Simulation summary

1. BaLaAuTeSe<sub>2</sub> (space group Cmcm), Zr on the La site: r2SCAN+rVV10 with HSE06 band edges (remark: further charges may be stable) unpaired electrons (charge +1) 0.00, unpaired electrons (charge 0) 1